Simulation summary

| compound | case | method | remark | result |
|---|---|---|---|---|
| amorphous In2O3 | In atom (bonded to 5 O; 2.64 Å from the defect) at an O vacancy holding two H (charge +2; as one H on metal and a hydroxyl; the missing O was bonded to 4 In; nearest metals In at 2.0 Å, In at 2.1 Å, In at 2.7 Å, In at 2.8 Å and In at 3.8 Å) | HSE06 on r²SCAN geometries | such values missed their lab check, which had only other elements; a learned potential made the glass | ¹¹⁵In NQCC (C_Q) 187 MHz |
| amorphous InGaZnO_x (In/Ga/Zn molar ratio 2/1/1) | In atom (bonded to 5 O; 3.44 Å from the defect) at interstitial H (charge -1; as H on metal; nearest metals In at 1.7 Å, Zn at 2.3 Å, Ga at 3.0 Å, In at 3.4 Å and In at 3.4 Å) | LAK on r²SCAN geometries | such values missed their lab check, which had only other elements; a learned potential made the glass; usually not the lowest form at this charge | ¹¹⁵In NQCC (C_Q) 181 MHz |
| amorphous In-Ga mixed oxide with a molar In-to-Ga ratio of 2:1 | In atom (bonded to 5 O; to 4 O without the defect; 3.71 Å from the defect) at an O vacancy holding one H (charge -1; as H on metal; the missing O was bonded to 2 In and 1 Ga; nearest metals In at 1.4 Å, In at 1.9 Å, Ga at 2.2 Å, In at 3.4 Å and In at 3.4 Å) | HSE06 on r²SCAN geometries | such values missed their lab check, which had only other elements; a learned potential made the glass; metals trap two of the electrons, and in HSE06 such forms are almost never as stable as charge +1 | ¹¹⁵In NQCC (C_Q) 236 MHz |
| amorphous InGaZnO_x (In/Ga/Zn molar ratio 10/1/1) | In atom (neighbours O at 2.13, 2.19, 2.20, 2.24 and 2.26 Å; H at 1.89 Å; nearest metal Ga at 3.23 Å; 1.89 Å from the defect) at an O vacancy holding two H (charge +2; as one H on metal and a hydroxyl; the missing O was bonded to 2 In, 1 Ga and 1 Zn; nearest metals In at 2.1 Å, Zn at 2.2 Å, In at 2.2 Å, Ga at 2.4 Å and Ga at 3.7 Å) | LAK on r²SCAN geometries | such values missed their lab check, which had only other elements; a learned potential made the glass | ¹¹⁵In NQCC (C_Q) 130 MHz; asymmetry parameter η of the electric field gradient tensor 0.56 |